DFT results

bare Mo(110) slab, surface Mo atom (bonded to 10 Mo, and to Br of the adsorbate; level with the adsorbate-free surface's top heavy atom; one of 9 alike) beside reacted SiBr4 (split into BrSi (on Mo) and 3 × Br (on Mo)), coverage 0.89 per nm² by r2SCAN ΔSCF on r2SCAN+rVV10 geometries (remark: its lab check passed, but had no case like this; other products may be lower) => Mo 3d5/2 core-level binding energy (CLBE, Fermi-level reference, aligned to one measured peak) 227.74 eV, binding energy offset of the molybdenum 3d5/2 photoemission peak from the substrate's own peak -0.16 eV, Mo 3d5/2 XPS shift due to initial-state effects, measured from the substrate's own peak -0.05 eV, final-state contribution to the Mo 3d5/2 core-level shift relative to the substrate peak -0.11 eV